First-principles data

With r²SCAN+rVV10, we obtain for BiTeF (No. 186) (remark: doubtful: it includes the strain energy of another functional's geometry) an E$_f$ of -1.24 eV per atom.
With r²SCAN+D3(BJ)-ATM, we obtain for Sn$_2$CO$_6$ (No. 21) an E$_f$ of -1.16 eV per atom.
With DFT (LDA), we obtain for MgSnO3 (R3m) an E$_f$ of -2.07 eV per atom.
With PET-MAD-S 1.6+D3(BJ) (machine-learned potential), we obtain for Hf$_3$S$_4$Se$_2$ (No. 164) (P-3m1 order with 17% unlike pairs) an E$_f$ of -1.78 eV per atom.